First-principles data

HfZr3Fe4Cu2 (P1) / r2SCAN / formation energy from the elements: 0.13 eV per atom
PdAgZn2 (Fm-3m) / HSE06 (remark: doubtful: it includes the strain energy of another functional's geometry) / formation energy from the elements: -0.38 eV per atom
Cs2As2P (Fmmm) / PBEsol+D3(BJ) / formation energy from the elements: -0.52 eV per atom
TiAuAl (I4mm) / HSE06 (remark: doubtful: it includes the strain energy of another functional's geometry) / formation energy from the elements: -0.45 eV per atom
Na10LiCuAs4 (P2/m) / PET-MAD-S 1.6 (machine-learned potential) / formation energy from the elements: -0.51 eV per atom
Rb2CuAuCl6 (I4/mmm) / r2SCAN+D3(BJ) / formation energy from the elements: -1.35 eV per atom
BaMg2PNO8 (P3) / HSE06 / formation energy from the elements: -2.12 eV per atom
Mg4CoIr3Sn4 (I-42m) / MACE-MPA-0 (machine-learned potential) / formation energy from the elements: -0.28 eV per atom
ZrTi2PdNi3P4 (Pm) / r2SCAN / formation energy from the elements: -0.99 eV per atom
MgCd3Hf4Pt6 (Pm) / PBEsol (remark: doubtful: it relaxed to a cell whose proportions differ from the given one's by over 8%) / formation energy from the elements: -0.72 eV per atom
Zr3NiSi3 (C2/m) / LDA / formation energy from the elements: -1.00 eV per atom
Sc6S2Se (C2/m) / r2SCAN / formation energy from the elements: -1.21 eV per atom